DFT results

[Boltzmann transport with scattering in proportion to the density of states (r2SCAN's bands fitted to HSE06's, with spin-orbit coupling)] BaIn2Sb4 (Pnma), temperature: 600, bands: hse06: Seebeck coefficient α (no doping, 600 K, 1/τ ∝ DOS) = 42 uV/K
[r2SCAN+rVV10] TiTe4 (P4/mcc), (332) surface (remark: perhaps lowered by a distortion): surface energy per unit area = 0.39 J/m^2
[G0W0@r2SCAN] Nb3Bi (Pm-3n): G0W0 electron lifetime at 2 eV = 12.1 fs, hot-electron inelastic mean free path at 2 eV calculated with G0W0 = 5.1 nm, hot-electron inelastic mean free path at 5 eV calculated with G0W0 = 0.5 nm, inelastic lifetime τ of 2 eV holes in the G0W0 approximation = 5.1 fs, hot-hole inelastic mean free path λh at 2 eV from one-shot GW = 1.26 nm
[r²SCAN] Y6CN2 (C2/m): atomic volume = 21.9 Å³ per atom
[r²SCAN] GeSiO4 (I-4): volumetric mass density = 2.97 g/cm3, energy above the convex hull of competing phases = 52 meV per atom
[r²SCAN] Gd6TeO12 (R-3), (21-31) surface: surface energy per unit area = 1.08 J/m^2
[r²SCAN] Rb2LiTbCl6 (Fm-3m): volumetric mass density = 3.28 g/cm3, energy above the convex hull of competing phases = 4 meV per atom
[r²SCAN] AsHS2 (Pna21): net magnetization = 0.00 μB/atom
[r2SCAN+rVV10] AgGeSiP3 (Cc): shear modulus of elasticity = 45 GPa, Young's modulus E = 115 GPa
[r2SCAN+rVV10] CuSiAsS (R3m), (01-18) surface (remark: may be polar): surface energy per unit area = 0.87 J/m^2
[r²SCAN] ScAl3N4 (Amm2), (100) surface: surface energy per unit area = 1.92 J/m^2
[r²SCAN] SrScPt (P4/nmm): net magnetization = 0.00 μB/atom